Simulation summary

When cubic Ba4Te3S (Pm-3m) is calculated with revPBE, the E_mix (ref. BaS and BaTe, both Fm-3m) is 58.23 meV/atom.